According to r²SCAN+rVV10, a (001)-oriented surface of Y4Ge2N (I4/mmm) (film 22.6 angstroms in thickness) has a surface energy of 1.04 J m⁻².
At the PBEsol level, the neutral Te vacancy in a sheet of Cr2PdTe6 (36-atom cell, chemical potentials of the pure elements) shows a ΔE_f of 1.29 eV.
At the MACE-MPA-0 (machine-learned potential) level, Co2AuAgSn4 (C2/m) shows a bulk modulus K of 87 GPa.
At the PET-OMat-S (machine-learned potential) level, Ni substituting for Pd in PtPdCu6 (P4/mmm) (1 in 4) shows a substitution energy of 0.57 eV.
According to TASK, the (11-20) surface of LaOH (R-3m) (4.0 Å film) has an ionization potential of 4.59 eV.
At the r2SCAN level, a Ge substitutional on Bi in monoclinic Ba2BiSbO6 (site fraction 1/4) shows a cell length a of 10.42 angstrom, a cell parameter along the b axis of 6.101 angstrom, a lattice constant c of 6.077 angstrom, an avg. dopant–NN distance (6 neighbors) of 2.136 angstrom and a change in cell volume per atom of -0.040 %.
At the r2SCAN level, neutral antisite Ti on the Hf sublattice in a sheet of HfTiSnS6 (36-atom cell, chemical potentials of the pure elements) (remark: doubtful: it includes the strain energy of another functional's geometry) shows a ΔE_f of 0.96 eV.
According to LDA, a (001)-oriented surface of Ir2Ni (I4/mmm) (film 21.6 angstroms in thickness) (remark: doubtful: it includes the strain energy of another functional's geometry) has a surface energy of 3.68 J m⁻².
At the r2SCAN level, a (100)-oriented surface of MnRh5Cu2 (I4/mmm) (film 3.8 angstroms in thickness) shows a net magnetization of 1.21 Bohr magnetons per atom.
According to HSE06, Cs2LuAgF6 (Fm-3m) has a computed lowest direct band-gap energy E_dir of 5.479 eV.
At the r2SCAN level, the neutral Pd vacancy (site 1 of 4) in MgFe2Pd9 (P4/mmm) (48-atom host supercell) shows a mean outward displacement of first-shell atoms from the defect site of -0.031 angstrom and a largest displacement magnitude among host-lattice atoms of 0.070 angstrom.
At the HSEsol level, the neutral P vacancy in HgP2 (P-3m1) (27-atom host supercell) shows a DOS near E_F (about ±0.4 eV) of 0.148 states/eV per atom.
According to PBEsol, Co10NiCu (P3m1) has a second-order elastic constant C13 of 124.3 GPa, a second-order elastic constant C33 of 446.8 GPa, a second-order elastic constant C44 of 96.59 GPa, a maximum atom-resolved spin moment of 1.676 Bohr magnetons and a Poisson's ratio (Hill) of 0.292.
According to HSE06, a (110) film of Ti2NbRu3 (about 9 Å thick ({110} on the underlying cubic axes), with Ir for the outermost Ru) has a computed energy band gap of 0.00 eV.
According to SevenNet-0 (machine-learned potential), a (001)-oriented surface of TiTaMo2 (Cmcm) (film 4.5 angstroms in thickness) has a surface energy of 2.22 J m⁻².
According to HSE06, Ba6HfO8 (Fm-3m) has a computed energy band gap of 3.83 eV.